Simulation summary

When Sr₂O₅I (100) (C2, monoclinic) (4.5 Å thick film) is calculated with r2SCAN meta-GGA, the average nearest-neighbor distance ⟨d_NN⟩ is 2.052 Å, the slab thickness between the outermost nuclei is 3.497 Å and the shortest interatomic distance is 1.872 Å.
When Cs2TlMnCl6 (Fm-3m) is calculated with r2SCAN meta-GGA, the lowest optical-branch frequency at the BZ center (negative for an imaginary mode) is 37.21 cm^-1.
When a neutral Mg interstitial in BaMgGe (P213) (24-atom cell, from the pure elements) is calculated with r2SCAN meta-GGA, the ΔE_f is 2.36 eV.
When ScCu3Ga2 (P63/mmc) is calculated with r2SCAN meta-GGA, the enthalpy of formation is -0.32 eV per atom.
When Y₃Cu₂Al (110) (P4/mmm, tetragonal) (4.9 Å thick film) is calculated with GGA-PBEsol, the surface formation energy is 1.19 J/m².
We ran GGA-PBEsol on Ba2Bi2LiAgS2Se4 (Amm2) and found that its hole conductivity effective mass (directional harmonic mean) is 0.362 m0 and its alloy formation enthalpy from the Cmcm parent compounds BaBiLiSSe₂ and BaBiAgSSe₂ is -1.211 meV atom⁻¹.
When W₄MoS₇Se₃ (Cm, monoclinic) is calculated with rVV10, the V/N is 19.5 Å3/atom.
When SrSn₃ (R-3m, rhombohedral) is calculated with r2SCAN meta-GGA (remark: doubtful: the cells may differ in a second way, such as a distortion that only some of them made, so their differences needn't come from the stated change), the near-Fermi-level density of states (DOS, window half-width ≈ 0.4 eV) is 0.386 states/eV per atom.
When a neutral B interstitial in Sr3Zn8Ga3 (C2/m) (28-atom cell) is calculated with r²SCAN+SOC, the near-Fermi-level density of states (DOS, window half-width ≈ 0.4 eV) is 0.376 states/eV per atom.
When U₂Pd₂In (P4/mbm, tetragonal) is calculated with SOGGA, the total magnetic moment per atom is 0.83 μB per atom.
We ran GGA-PBEsol on Si substituting for Ga in Hf3GaN2 (P63/mmc) (25% Si) and found that its near-Fermi-level density of states (DOS, window half-width ≈ 0.4 eV) is 0.337 states/eV per atom.
When Pd₅Sn (110) (Cmme, orthorhombic) (9.1 Å thick film) is calculated with HSE06 hybrid DFT (remark: doubtful: it includes the strain energy of another functional's geometry), the surface formation energy is 1.25 J/m².
We ran r²SCAN+rVV10 on CsPbAs (010) (R3m, rhombohedral) (6.5 Å thick film) and found that its calculated E_g^dir is 0.662 eV.
When Ag10FeCu5 (I4mm) (far pair) is calculated with rMS-RPBEl, the near-Fermi-level density of states (DOS, window half-width ≈ 0.4 eV) is 0.381 states/eV per atom, the spin polarization ratio near the Fermi energy is -24.82 %, the total spin magnetic moment of the cell is 6.337 Bohr magnetons and the maximum spin magnetic moment on a single atom is 3.069 Bohr magnetons.
We ran HISS on Cl substituting for S (site 1 of 3) in BaCaGeS4 (P21/m) (1 in 16) and found that its calculated largest gap near E_F is 1.750 eV, its calculated energy gap between occupied and unoccupied states is 1.750 eV, its total spin magnetic moment of the cell is 1 Bohr magnetons and its maximum spin magnetic moment on a single atom is 0.226 Bohr magnetons.
We ran r2SCAN meta-GGA on the (11-20) surface of CsNiBr3 (P63/mmc) (7.4 Å film) and found that its electron affinity is 3.96 eV.